{"formula": "sodium nickel dioxide (NaNiO2)", "sg": "Pmmn, orthorhombic", "case": "(010) surface, 11.3 Å film", "xc": "r2SCAN", "surface formation energy [J m⁻²]": 0.24}
{"formula": "Ti2CoGa", "sg": "P4/mmm", "case": "(110) surface, 3.9 Å film", "xc": "PBEsol", "surface formation energy [J m⁻²]": 1.84}